We ran DFT-r2SCAN on the V-Mn-Al compound V6Mn2Al in C2/m and found that its nearest neighbours (V–Mn) is 2.53 Å, its nearest neighbours (V–V) is 2.54 Å and its nearest neighbours (Mn–Al) is 2.63 Å.
In experiments on AlPO4 (berlinite, P3121), the bulk modulus is 29.3 GPa (298 K, adiabatic, constant electric field). When AlPO4 in P21 is calculated with DFT-r2SCAN, the gap slope with pressure is 130 meV/GPa, the calculated gap slope with log volume is -2.02 eV, the calculated least direct gap slope with log volume is -1.69 eV and the hydrostatic bulk modulus is 15.5 GPa.
We ran DFT-r2SCAN on ScGa in I41/amd and found that its reflectance (450 nm) is 41 %, its reflectance (550 nm) is 44 %, its reflectance (633 nm) is 58 % and its reflectance (650 nm) is 58 %.
When HfTi2GaC in P4/mmm is calculated with DFT-r2SCAN, the states at the Fermi level per eV per atom of its element (Hf 5d) is 0.59, the states at the Fermi level per eV per atom of its element (Ti 3d) is 0.91, the states at the Fermi level per eV per atom of its element (Ga 4s) is 0.004, the states at the Fermi level per eV per atom of its element (Ga 4p) is 0.051 and the states at the Fermi level per eV per atom of its element (C 2p) is 0.042.